We ran r2SCAN on r2SCAN+rVV10 geometries on a surface W atom (bonded to H and 10 W, and to C of the adsorbate; level with the adsorbate-free surface's top heavy atom) beside reacted SiMe3(NHSiMe3) (split into C5H16NSi2 (on W) and CH3 (on W)) on bare W(110) (coverage 0.88 per nm²) (remark: other products may be lower) and found that its Bader charge of W (ground state) is 0.14 e and its Bader charge of W (with the core hole, counting its charge) is -0.44 e.